According to HSE06 on r²SCAN+rVV10 geometries, NaCl-type CaO with 1 Sr substituted for Ca per 16 formula units (fully relaxed) (remark: not checked against measurements) has a ΔE<sub>mix</sub> vs. 0.937 CaO + 0.063 SrO, both rock salt of 18.0 meV per formula unit.